Computed values

| Crystal | System | Functional | Remark | Interstitial-solute surface segregation energy, bulk Cu reference, as-cleaved solute position (negative for favorable segregation) [eV] |
|---|---|---|---|---|
| H at the Σ13 (320)[001] symmetric tilt grain boundary in fcc Cu | 1 solute atom per 0.69 nm² | r²SCAN | not checked against measurements | -0.61 |